Simulation summary

Calculations on ilmenite-type MgSiO₃ ([11̄00] axis strained uniaxially by -3%) with PET-OMAD-S (machine-learned potential) yield an elastic strain energy of 9.382 meV atom⁻¹ and a longitudinal stress in uniaxial tension (+) or compression (−) of -11.37 GPa.

Calculations on Hf2Zr2N3 (R3m) (+1.6% uniaxial strain along [0001], other dimensions held) with PET-MAD-S 1.6 (machine-learned potential) yield an elastic strain energy of 3.501 meV atom⁻¹ and a longitudinal stress in uniaxial tension (+) or compression (−) of 5.236 GPa.

Calculations on TiNi₅Cu₂ (I4/mmm) (+1.6% biaxial strain parallel to (001)) with GAM yield an elastic strain energy of 1.361 meV atom⁻¹ and a mean in-plane stress σ∥ (positive = tensile) of 1.683 GPa.

Calculations on NaSrRhF₆ (P312) (+2.4% biaxial strain parallel to (0001), zero out-of-plane strain) with r2SCAN yield an elastic strain energy of 5.687 meV atom⁻¹ and a mean in-plane stress σ∥ (positive = tensile) of 2.956 GPa.

Calculations on Pt₃AuPd₂Cu₆ (I4mm) (+3% biaxial strain parallel to (100), zero out-of-plane strain) with r2SCAN yield an elastic strain energy of 27.26 meV atom⁻¹ and a mean in-plane stress σ∥ (positive = tensile) of 10.09 GPa.

With PBEsol, we obtain for Ca₂LaInS₄ (P2/m) (+1.2% biaxial strain parallel to (001)) an elastic strain energy of 1.437 meV atom⁻¹ and a mean in-plane stress σ∥ (positive = tensile) of 0.814 GPa.

With MACE-MPA-0+D3(BJ) (machine-learned potential), we obtain for C₂₀H₁₂F₂N₄O₄ (C2/c) (+1.5% biaxial strain parallel to (100)) (remark: doubtful: it relaxed to a cell whose proportions differ from the given one's by over 8%) an elastic strain energy of 0.313 meV atom⁻¹ and a mean in-plane stress σ∥ (positive = tensile) of 0.264 GPa.

With PET-OMat-S (machine-learned potential), we obtain for RuCo₂Ni (Cm) ([100]–[010] shear strain: +0.75%) an elastic strain energy of 0.182 meV atom⁻¹ and a shearing stress (τ) of 0.628 GPa.

With PET-OMat-S+D3(BJ) (machine-learned potential), we obtain for rhombohedral Lu₆MoO₁₂ (-3% strain along [0001], no Poisson relaxation) an elastic strain energy of 10.73 meV atom⁻¹ and a longitudinal stress in uniaxial tension (+) or compression (−) of -9.484 GPa.

Calculations on MoSi4C5 (R3m) (-1% biaxial strain in the (0001) plane) with MACE-MPA-0 (machine-learned potential) yield an elastic strain energy of 3.021 meV atom⁻¹ and a mean in-plane stress σ∥ (positive = tensile) of -4.496 GPa.

Calculations on HfZr₂PdNi₃Sb₄ (Pm) (-0.8% biaxial strain parallel to (001)) with PET-OMat-S (machine-learned potential) yield an elastic strain energy of 1.160 meV atom⁻¹ and a mean in-plane stress σ∥ (positive = tensile) of -1.199 GPa.

With r2SCAN, we obtain for Ge₂Si₇C (Imm2) ([010]–[100] shear strain: +4.5%) an elastic strain energy of 6.710 meV atom⁻¹ and a shearing stress (τ) of 2.582 GPa.